First-principles data

1. Pb5S2Se2Te (R3m): PET-OMat-S (machine-learned potential) (remark: without LO-TO splitting) top zone-centre optical mode 210 cm-1